Calculated properties

At the r²SCAN level, MgInAlF$_6$ in P312 shows an electron Fröhlich coupling constant of 7.69, a Frohlich coupling strength for holes of 9.94 and an averaged LO-phonon energy E$_{LO}$ of 30 meV.

According to r2SCAN+U and HSE06, Sc$_3$CrO$_6$ in R$\bar{3}$ has a strongest infrared line wavenumber of 404 1/cm, a maximum IR mode intensity of 1523 km/mol, a total IR intensity of 9925 km/mol and a highest polar LO phonon frequency of 756 1/cm.

At the r2SCAN+rVV10 level, Y$_4$TeSe$_5$ in C2/m (at a temperature of 600 K) shows a cubic anharmonic force as a percentage of the harmonic force at classical thermal displacements of 27, a % of heat-carrying phonon scattering from 4ph processes of 17 and a Wigner coherence term as a percentage of total κ$_L$ of 13.

At the r2SCAN+U level, Ca$_4$MgNi$_3$Si$_8$O$_{24}$ in C2 (remark: without LO-TO splitting) shows a top zone-centre optical mode of 1061 1/cm.

At the r²SCAN level, Zn$_2$SiO$_5$ in Imm2 shows a powder SHG coefficient of 0.39 pm/V, a largest nonlinear optical coefficient d with fundamental and second harmonic polarised in the same direction of 0.64 pm/V and a Miller's ratio of 0.073 pm/V.

At the r²SCAN level, YbIn$_2$ in P6$_3$/mmc shows a transition temperature T$_c$ calculated with μ* set to 0.10 of 0.00 K and a transition temperature T$_c$ calculated with μ* set to 0.16 of 0.00 K.

At the r²SCAN level, Sr$_4$Sb$_6$O$_{19}$ in I23 shows a largest longitudinal piezoelectric stress constant of 0.35 C/m2, a maximum longitudinal piezoelectric strain coefficient of 5.1 pC/N, a largest shear piezoelectric strain coefficient of 8.8 pC/N, an abs(d$_h$) of 0.0 pC/N, a highest longitudinal piezoelectric coefficient g of 52.5 mV m/N and a maximum piezoelectric coupling k² for the thickness mode of 0.9 %.

In the lab, Mo3Al (Pm-3n) shows a thermal conductivity of 32.1 W/(m K). At the r²SCAN level, A15 Mo3Al in Pm-3n (at 300 K) (remark: metallic, and in good metals electrons carry most of the heat; the lattice part leaves out scattering by electrons, so may be too high) shows an electronic part of the thermal conductivity at room temperature derived from the electrical resistivity via the W–F law of 34 W/mK, a lattice thermal conductivity of 51 W/mK, an isotopically pure κ$_{ph}$ of 69 W/mK, a phonon thermal conductivity for a grain size of 100 nm of 21 W/mK, a lattice thermal diffusivity α$_L$ of 21 mm²/s, an isochoric heat capacity per unit volume of 2.45 MJ/(m³ K) and an anharmonic phonon line width in % of frequency (heat-capacity-weighted average) of 0.33.

At the r²SCAN level, HgCd$_5$O$_6$ in C2/m (at a temperature of 300 K) shows a cubic anharmonic force as a percentage of the harmonic force at classical thermal displacements of 23 and a % of heat-carrying phonon scattering from 4ph processes of 11.

According to r²SCAN, Rb$_3$(CO$_3$)F in R$\bar{3}$c has a root mean square atomic displacement (F, ∥ c, 298 K) of 0.147 Å and a u$_{rms}$ of F perpendicular to c at 298 K of 0.130 Å.

According to r²SCAN, BaSrMg2F8 in I-4 has a Ba-projected ⟨ω$_{ph}$⟩ of 113 1/cm, a Sr-projected ⟨ω$_{ph}$⟩ of 142 1/cm, a Mg-projected ⟨ω$_{ph}$⟩ of 349 1/cm and a F-projected ⟨ω$_{ph}$⟩ of 254 1/cm.

According to HSE06+SOC, W$_2$MoS$_6$ in P3m1 has a σ/τ (undoped, 900 K) of 0.0013 ×10¹⁸ per Ω m s.